DFT results

Ga4Al2N3P3 (space group Cm), -3% (100) biaxial strain / MACE-MPA-0 (machine-learned potential) / elastic strain energy 11.96 meV per atom / direction-averaged in-plane stress σip (positive for tension) -4.121 GPa
lead tin titanium oxide (Pb2SnTiO6) (space group Pmm2), sheared by +4.5% between the [100] and [010] axes / PET-OMat-S (machine-learned potential) / elastic strain energy 7.235 meV per atom / shear stress 3.462 GPa
BN, sheet, in-plane εxx = εyy = +1.6% / PW91 / elastic strain energy 14.78 meV per atom / avg. in-plane σ2D (tension > 0) 5.260 N/m
W2Se3Te, sheet, -1.5% uniaxial strain in its plane, at right angles to a shortest lattice vector / Stillinger-Weber (force field) / elastic strain energy 2.602 meV per atom / in-plane uniaxial stress (+ tensile, − compressive) -1.724 N/m
potassium lanthanum ruthenium oxide (KLaRu2O6) (space group Amm2), +3.6% (001) biaxial strain / PBE / elastic strain energy 30.57 meV per atom / direction-averaged in-plane stress σip (positive for tension) 10.76 GPa
cubic Cs3Sb (space group Fm-3m), +1.6% biaxial strain in the (110) plane / PET-OMAD-S (machine-learned potential) / elastic strain energy 0.766 meV per atom / direction-averaged in-plane stress σip (positive for tension) 0.181 GPa
SnOS (space group P213), +3% uniaxial strain along [110], other dimensions held / r2SCAN (remark: doubtful: it includes the strain energy of another functional's geometry) / elastic strain energy 16.68 meV per atom
Ti3VC2N2 (space group R3m), -4.5% biaxial strain in the (0001) plane, other dimensions held / PET-MAD-S 1.6 (machine-learned potential) / elastic strain energy 79.71 meV per atom / direction-averaged in-plane stress σip (positive for tension) -32.52 GPa